Simulation summary

PrAu₂In [Fm3̄m] by r2SCAN => average Bader volume of Pr 19.0 Å^3, average Bader volume of Au 25.4 Å^3, average Bader volume of In 20.7 Å^3
NiRh₂Pd₂ [P3̄m1] by r2SCAN => spectral width of the indefinite-permittivity range 0.00 eV, mean ε2 over 800–2500 nm (interband only, no Drude term) 62